1. Zr$_6$NiZn (space group Pm$\bar{3}$): LAK density of states N(E) averaged over approximately E$_F$ ± 0.2 eV 1.137 states/eV per atom
2. KSrNbBiO6 (space group F-43m): AM05 density of states N(E) averaged over approximately E$_F$ ± 0.2 eV 0.178 states/eV per atom
3. InGaNSb (space group Pmc2$_1$), uniaxial strain ε = -1% along [001]: MS2 density of states N(E) averaged over approximately E$_F$ ± 0.2 eV 0.113 states/eV per atom
4. PtOTe (space group P3m1): PBE (remark: doubtful) density of states N(E) averaged over approximately E$_F$ ± 0.2 eV 0.094 states/eV per atom